Computed values

With DFT-HSE06, we obtain for monoclinic Y5TeSe5 [#12] (remark: doubtful: it includes the strain energy of another functional's geometry) an energy of formation of -1.98 eV/atom. Calculations on the (110) face of MnP-type IrSi [#62] (8.4 Å thick film) with DFT (LDA) (remark: doubtful: it includes the strain energy of another functional's geometry) yield a surface energy of 2.59 J/m2. With DFT-HSE06, we obtain for the point defect Ge_{Cu} in stannite Cu2HgSnS4 (substituted fraction x = 1/8) a substitution energy of 2.59 eV. With DFT-PBEsol, we obtain for the (110) face of cubic MgZrIrIn [#216] (9.3 Å thick film) a work function of 3.90 eV. Calculations on tetragonal ordered MgSe0.5S0.5 [#115] with DFT-r2SCAN yield a volume of 24.3 Å³/atom. Calculations on monoclinic TaTiSi3C5 [#8] with PET-OMat-S (machine-learned potential) yield a volume of 11.8 Å³/atom. With DFT-r2SCAN, we obtain for rhombohedral Zn3V2O8 [#166] an elastic constant C33 of 244.0 GPa, an elastic constant C44 of 54.32 GPa, a Poisson's ratio (Hill average) of 0.329, a longitudinal speed of sound in a polycrystal of 6.505 km/s, a transverse speed of sound in a polycrystal of 3.284 km/s and an elastic Debye temperature of 492.5 K. Calculations on monoclinic Ru4Ag2Cu5Ni [#8] with PET-OMat-S (machine-learned potential) yield a transverse speed of sound in a polycrystal of 1.725 km/s and an elastic Debye temperature of 243.8 K.